In2TaAsO8 [Cmmm, no. 65]; HSE06 (remark: doubtful); mean electron effective mass: 0.45 m_e
PbAl2ZrO6 [P-3m1, no. 164]; r2SCAN+rVV10; mean electron effective mass: 1.55 m_e
BaSr2Al3Sn3H3 [R3, no. 146]; PBEsol; mean electron effective mass: 0.32 m_e
KAlSbH [R3m]; PBEsol; mean electron effective mass: 0.36 m_e
ordered RbGaSe0.5Te1.5 [C2, no. 5]; PBEsol; mean electron effective mass: 0.27 m_e
Na2ZnSiS4 [I-4, no. 82]; LDA; mean electron effective mass: 0.27 m_e
ordered Cd0.2Hg0.4Zn0.4Se [I-4m2, no. 119]; TASK; mean electron effective mass: 0.10 m_e
ordered ZnS0.25Se0.5Te0.25 [R3m, no. 160]; PBEsol; mean electron effective mass: 0.10 m_e